We ran r2SCAN with spin–orbit coupling on hole carriers in CsCuO (Cmcm, no. 63) (remark: The undoped crystal's own electrons and holes change the coefficient by 10 μV/K or more up to 10¹⁸ per cm³ at 900 K, and the second set's often at heavier doping and lower temperature too. Those values hang on the gap, and on giving electrons and holes the same relaxation time. r2SCAN usually makes a gap too narrow. HSE06 gives these bands a gap of 2.20 eV) and found that its highest power factor over relaxation time (300 K) is 24 ×10¹⁰ W/(m K² s), its highest power factor over relaxation time (600 K) is 44 ×10¹⁰ W/(m K² s) and its highest power factor over relaxation time (900 K) is 55 ×10¹⁰ W/(m K² s).

We ran HSE06 with spin–orbit coupling on hole carriers in AgInTeS4 (Imma, no. 74) and found that its highest power factor over relaxation time (300 K) is 26 ×10¹⁰ W/(m K² s), its highest power factor over relaxation time (600 K) is 46 ×10¹⁰ W/(m K² s) and its highest power factor over relaxation time (900 K) is 54 ×10¹⁰ W/(m K² s).

When holes in AgBiCr2O8 (I-4) is calculated with r2SCAN with spin–orbit coupling (remark: The undoped crystal's own electrons and holes change the coefficient by 10 μV/K or more up to 10¹⁹ per cm³ at 900 K, and the second set's often at heavier doping and lower temperature too. Those values hang on the gap, and on giving electrons and holes the same relaxation time. r2SCAN usually makes a gap too narrow. HSE06 gives these bands a gap of 2.28 eV; The holes are so heavy that they may hop rather than move in bands, which the calculation assumes), the highest power factor over relaxation time (300 K) is 11 ×10¹⁰ W/(m K² s), the highest power factor over relaxation time (600 K) is 14 ×10¹⁰ W/(m K² s) and the highest power factor over relaxation time (900 K) is 14 ×10¹⁰ W/(m K² s).

When electrons in the conduction band of ordered BeTe0.5S0.5 (I-42d, no. 122) is calculated with r2SCAN with spin–orbit coupling, the highest power factor over relaxation time (300 K) is 8.5 ×10¹⁰ W/(m K² s), the highest power factor over relaxation time (600 K) is 24 ×10¹⁰ W/(m K² s) and the highest power factor over relaxation time (900 K) is 42 ×10¹⁰ W/(m K² s).

We ran HSE06 with spin–orbit coupling on hole carriers in ordered Mg0.5Zn0.5Se (P3m1, no. 156) and found that its highest power factor over relaxation time (300 K) is 7.6 ×10¹⁰ W/(m K² s), its highest power factor over relaxation time (600 K) is 21 ×10¹⁰ W/(m K² s) and its highest power factor over relaxation time (900 K) is 40 ×10¹⁰ W/(m K² s).

When electrons in the conduction band of Cs2LiScCl6 (R-3m, no. 166) is calculated with r2SCAN with spin–orbit coupling (remark: The electrons are so heavy that they may hop rather than move in bands, which the calculation assumes), the highest power factor over relaxation time (300 K) is 8.1 ×10¹⁰ W/(m K² s), the highest power factor over relaxation time (600 K) is 7.5 ×10¹⁰ W/(m K² s) and the highest power factor over relaxation time (900 K) is 6.5 ×10¹⁰ W/(m K² s).

We ran HSE06 with spin–orbit coupling on hole carriers in La2TeO6 (P2_12_12_1, no. 19) (remark: The holes are so heavy that they may hop rather than move in bands, which the calculation assumes) and found that its highest power factor over relaxation time (300 K) is 7.0 ×10¹⁰ W/(m K² s), its highest power factor over relaxation time (600 K) is 6.7 ×10¹⁰ W/(m K² s) and its highest power factor over relaxation time (900 K) is 6.6 ×10¹⁰ W/(m K² s).

When holes in β-RuP4 (P-1) is calculated with r2SCAN with spin–orbit coupling (remark: The undoped crystal's own electrons and holes change the coefficient by 10 μV/K or more up to 10¹⁸ per cm³ at 900 K, and the second set's often at heavier doping and lower temperature too. Those values hang on the gap, and on giving electrons and holes the same relaxation time. r2SCAN usually makes a gap too narrow. HSE06 gives these bands a gap of 1.92 eV), the highest power factor over relaxation time (300 K) is 21 ×10¹⁰ W/(m K² s), the highest power factor over relaxation time (600 K) is 40 ×10¹⁰ W/(m K² s) and the highest power factor over relaxation time (900 K) is 49 ×10¹⁰ W/(m K² s).

When electrons in the conduction band of BaInAlF6 (P3m1, no. 156) is calculated with HSE06 with spin–orbit coupling, the highest power factor over relaxation time (300 K) is 17 ×10¹⁰ W/(m K² s), the highest power factor over relaxation time (600 K) is 42 ×10¹⁰ W/(m K² s) and the highest power factor over relaxation time (900 K) is 58 ×10¹⁰ W/(m K² s).

When hole carriers in B8O (Cm, no. 8) is calculated with r2SCAN with spin–orbit coupling, the highest power factor over relaxation time (with a coefficient of at least 100 microvolt per K, 300 K) is 3.3 ×10¹⁰ W/(m K² s).

We ran HSE06 with spin–orbit coupling on electrons in the conduction band of Ca3Ga2N4 (C2/c, no. 15) and found that its highest power factor over relaxation time (with a coefficient of at least 100 microvolt per K, 600 K) is 6.2 ×10¹⁰ W/(m K² s) and its highest power factor over relaxation time (with a coefficient of at least 100 microvolt per K, 900 K) is 13 ×10¹⁰ W/(m K² s).

We ran HSE06 with spin–orbit coupling on electrons in BaIn2(P2O7)2 (C2/c) and found that its highest power factor over relaxation time (300 K) is 2.9 ×10¹⁰ W/(m K² s), its highest power factor over relaxation time (600 K) is 8.0 ×10¹⁰ W/(m K² s) and its highest power factor over relaxation time (900 K) is 14 ×10¹⁰ W/(m K² s).

We ran HSE06 with spin–orbit coupling on hole carriers in ZnInAlSe4 (I-4, no. 82) and found that its highest power factor over relaxation time (300 K) is 11 ×10¹⁰ W/(m K² s), its highest power factor over relaxation time (600 K) is 37 ×10¹⁰ W/(m K² s) and its highest power factor over relaxation time (900 K) is 63 ×10¹⁰ W/(m K² s).

We ran HSE06 with spin–orbit coupling on hole carriers in Mg2Ge2As3P (C2, no. 5) and found that its highest power factor over relaxation time (300 K) is 9.0 ×10¹⁰ W/(m K² s), its highest power factor over relaxation time (600 K) is 29 ×10¹⁰ W/(m K² s) and its highest power factor over relaxation time (900 K) is 50 ×10¹⁰ W/(m K² s).

When electrons in the conduction band of cubic CdTe is calculated with HSE06 with spin–orbit coupling, the highest power factor over relaxation time (300 K) is 1.2 ×10¹⁰ W/(m K² s), the highest power factor over relaxation time (600 K) is 3.3 ×10¹⁰ W/(m K² s) and the highest power factor over relaxation time (900 K) is 6.0 ×10¹⁰ W/(m K² s).

We ran HSE06 with spin–orbit coupling on electrons in the conduction band of Ca2NBr (R-3m, no. 166) and found that its highest power factor over relaxation time (300 K) is 12 ×10¹⁰ W/(m K² s), its highest power factor over relaxation time (600 K) is 32 ×10¹⁰ W/(m K² s) and its highest power factor over relaxation time (900 K) is 58 ×10¹⁰ W/(m K² s).

We ran HSE06 with spin–orbit coupling on hole carriers in ilmenite-type AgSbO3 and found that its highest power factor over relaxation time (300 K) is 34 ×10¹⁰ W/(m K² s), its highest power factor over relaxation time (600 K) is 46 ×10¹⁰ W/(m K² s) and its highest power factor over relaxation time (900 K) is 46 ×10¹⁰ W/(m K² s).

We ran HSE06 with spin–orbit coupling on electrons in the conduction band of cubic perovskite CsSnBr3 and found that its highest power factor over relaxation time (with a coefficient of at least 100 microvolt per K, 300 K) is 1.1 ×10¹⁰ W/(m K² s) and its highest power factor over relaxation time (with a coefficient of at least 100 microvolt per K, 600 K) is 8.5 ×10¹⁰ W/(m K² s).

We ran r2SCAN with spin–orbit coupling on hole carriers in BiTeI (P3m1, no. 156) (remark: The undoped crystal's own electrons and holes change the coefficient by 10 μV/K or more up to 10¹⁹ per cm³ at 600 K and up to 10¹⁹ at 900 K, and the second set's often at heavier doping and lower temperature too. Those values, of which some even have their sign reversed, hang on the gap, and on giving electrons and holes the same relaxation time. r2SCAN usually makes a gap too narrow. HSE06 gives these bands a gap of 0.44 eV) and found that its highest power factor over relaxation time (with a coefficient of at least 100 microvolt per K, 300 K) is 3.9 ×10¹⁰ W/(m K² s).

We ran HSE06 with spin–orbit coupling on electrons in AgAsF6 (R-3) and found that its highest power factor over relaxation time (300 K) is 3.3 ×10¹⁰ W/(m K² s), its highest power factor over relaxation time (600 K) is 9.2 ×10¹⁰ W/(m K² s) and its highest power factor over relaxation time (900 K) is 17 ×10¹⁰ W/(m K² s).

When electrons in the conduction band of Rb2TeSe4 (C2/m, no. 12) is calculated with HSE06 with spin–orbit coupling, the highest power factor over relaxation time (300 K) is 11 ×10¹⁰ W/(m K² s), the highest power factor over relaxation time (600 K) is 35 ×10¹⁰ W/(m K² s) and the highest power factor over relaxation time (900 K) is 57 ×10¹⁰ W/(m K² s).

We ran r2SCAN with spin–orbit coupling on hole carriers in La2AgP2O (C2/m, no. 12) (remark: The undoped crystal's own electrons and holes change the coefficient by 10 μV/K or more up to 10¹⁹ per cm³ at 600 K and up to 10²⁰ at 900 K, and the second set's often at heavier doping and lower temperature too. Those values hang on the gap, and on giving electrons and holes the same relaxation time. r2SCAN usually makes a gap too narrow. HSE06 gives these bands a gap of 0.57 eV) and found that its highest power factor over relaxation time (300 K) is 6.6 ×10¹⁰ W/(m K² s), its highest power factor over relaxation time (600 K) is 15 ×10¹⁰ W/(m K² s) and its highest power factor over relaxation time (900 K) is 23 ×10¹⁰ W/(m K² s).

We ran r2SCAN with spin–orbit coupling on hole carriers in AlGeSe (R-3m, no. 166) (remark: The undoped crystal's own electrons and holes change the coefficient by 10 μV/K or more up to 10¹⁸ per cm³ at 900 K, and the second set's often at heavier doping and lower temperature too. Those values hang on the gap, and on giving electrons and holes the same relaxation time. r2SCAN usually makes a gap too narrow. HSE06 gives these bands a gap of 1.27 eV) and found that its highest power factor over relaxation time (with a coefficient of at least 100 microvolt per K, 300 K) is 3.8 ×10¹⁰ W/(m K² s) and its highest power factor over relaxation time (with a coefficient of at least 100 microvolt per K, 600 K) is 12 ×10¹⁰ W/(m K² s).

When electrons in Ba2Sc2O5 (Pbam) is calculated with HSE06 with spin–orbit coupling, the highest power factor over relaxation time (300 K) is 5.6 ×10¹⁰ W/(m K² s), the highest power factor over relaxation time (600 K) is 16 ×10¹⁰ W/(m K² s) and the highest power factor over relaxation time (900 K) is 25 ×10¹⁰ W/(m K² s).